DFT results

Q: What does PET-OMAD-S (machine-learned potential) give for Cs2Hg3Ge2S8(001) in P-1, triclinic (d_slab = 8.5 Å)?
A: The surface energy γ is 0.3 J/m².

Q: What does HISS give for Ga5P2As2Sb(100) in C2, monoclinic (d_slab = 17.9 Å) (remark: doubtful: it includes the strain energy of another functional's geometry)?
A: The surface energy γ is 1.2 J/m².

Q: What does r2SCAN give for RhCo(110) in P4mm, tetragonal (d_slab = 7.4 Å) (remark: doubtful: it includes the strain energy of another functional's geometry)?
A: The surface energy γ is 2.3 J/m².

Task: estimate the PBEsol result for the (100) surface of TiTa in P4/nmm (11.4 Å film).
Answer: surface energy γ 2.2 J/m²

Task: estimate the HSE06 result for BaPd2GaSb(100) in P4/nmm, tetragonal (d_slab = 4.6 Å) (remark: doubtful: it includes the strain energy of another functional's geometry).
Answer: surface energy γ 0.6 J/m²

Q: What does rev-vdW-DF2 give for MgPd5Al4(110) in P4/mmm, tetragonal (d_slab = 6.4 Å) (remark: doubtful: it includes the strain energy of another functional's geometry)?
A: The surface energy γ is 1.4 J/m².

Q: What does PET-OMat-S (machine-learned potential) give for BaIrP(001) in Cmce, orthorhombic (d_slab = 11.5 Å)?
A: The surface energy γ is 1.1 J/m².

Q: What does HSE12 give for FeNi2(10-10) in P-62m, hexagonal (d_slab = 5.9 Å) (remark: doubtful: it includes the strain energy of another functional's geometry)?
A: The surface energy γ is 1.8 J/m².